{"formula": "C2 Cr2 N3 Ti3", "sg": "I4mm, tetragonal", "xc": "PBEsol", "unit-cell parameter a [Å]": 2.948, "c-axis length [Å]": 20.89, "D_calc [g/cm^3]": 5.737, "mean NN distance [Å]": 2.055, "smallest first-neighbour distance of titanium [Å]": 2.064, "maximum distance from Ti to its first-shell neighbors [Å]": 2.155}
{"formula": "C1 Ge1 La1 Zn2", "sg": "Cmcm, orthorhombic", "case": "+1.6% equibiaxial strain in (001), other strain components zero", "xc": "PBEsol", "average DOS within approximately ±0.2 eV of the Fermi level [states/eV per atom]": 0.409, "strain energy per atom [meV per atom]": 5.376, "mean in-plane stress (negative in compression) [GPa]": 3.089}
{"formula": "Ag3 Cd1", "sg": "Pnma, orthorhombic", "xc": "r²SCAN", "formation enthalpy [eV atom⁻¹]": -0.04}
{"formula": "Al1 As1 In4 Sb4", "sg": "R3m, rhombohedral", "case": "biaxial ε_∥ = -1.5%, (0001) plane", "xc": "PBEsol", "strain energy per atom [meV per atom]": 4.526, "mean in-plane stress (negative in compression) [GPa]": -1.518}
{"formula": "Ga2 O4 V1", "sg": "Imma, orthorhombic", "xc": "CHGNet 0.3.0 (machine-learned potential)", "lowest Γ-point phonon frequency excluding acoustic modes (imaginary reported as negative) [cm-1]": 95.04}
{"formula": "C2 Ge6 Si7 Sn1", "sg": "R3m, rhombohedral", "case": "biaxial ε_∥ = -0.8%, (0001) plane", "xc": "PET-OMat-S (machine-learned potential)", "strain energy per atom [meV per atom]": 1.464, "mean in-plane stress (negative in compression) [GPa]": -1.493}
{"formula": "Ga3 N1 Sb2", "sg": "P3m1, trigonal", "xc": "OFR2", "average DOS within approximately ±0.4 eV of the Fermi level [states/eV per atom]": 0.206}
{"formula": "Ge1 S1 Se1 Sn1", "sg": "P2_1/m, monoclinic", "case": "biaxial ε_∥ = +2%, (001) plane", "xc": "r2SCAN+rVV10", "maximum distance from Ge to its first-shell neighbors [Å]": 2.605, "out-of-plane strain ε_⊥ for the (001) orientation [%]": -1.106}